Calculations on Al diffusion along the (11-21)[1-100] symmetric tilt grain boundary in hcp Ru with r2SCAN (remark: this method missed its lab check) yield a segregation energy from the energetically most favorable site in bulk ruthenium (negative if exothermic) of -0.57 eV.